DFT results

PBEsol ΔSCF on r²SCAN+rVV10 geometries predicts that a C atom (in C4H8O; bonded to 2 H and 2 C; one of 2 alike) of reacted butanal (inserted into a surface Si-O bond) on amorphous SiO2 with 4.1 F per nm² (coverage 0.69 per nm²) (remark: not checked against measurements; one small patch, and a learned potential made the glass; the surface is metastable, as it has a lower form; other products may be lower) has a core-level C 1s binding-energy shift (relative to C bonded to 2 H and 2 C in gaseous butanal, 1.50 and 1.52 Å from its heavy neighbours) of -0.82 eV.